r2SCAN+rVV10 run on Sn(NMe2)4 adsorbed on bare CoSi2(111), ending in a Si-Co-Si trilayer, molecular adsorption, coverage 0.91 nm⁻² (remark: partly dissociated, with a bond stretched by over 18%; at best metastable, as a reacted form is lower in r2SCAN+rVV10) finished: length of the shortest adsorbate-to-surface Sn-Si bond = 2.88 angstrom, length of the shortest adsorbate-to-surface Sn-Co bond = 2.60 angstrom, length of the shortest adsorbate-to-surface N-Si bond = 1.86 angstrom, largest Δd(Sn-N) on adsorption = 0.429 angstrom, largest Δd(C-N) on adsorption = 0.034 angstrom, largest Δd(C-H) on adsorption = -0.012 angstrom